Q: What does r2SCAN with HSE06 band edges give for an AlBa gate on a-Al$_2$O$_3$ (remark: a learned potential made the glass; doubtful)?
A: The hole barrier is 5.10 eV.

Q: What does r2SCAN+rVV10 with HSE06 band edges give for Cu$_2$ZnSnSe$_4$(100) on BaSnO$_3$(100)?
A: The valence offset (film less substrate) is 2.32 eV and the conduction offset (film less substrate) is 0.494 eV.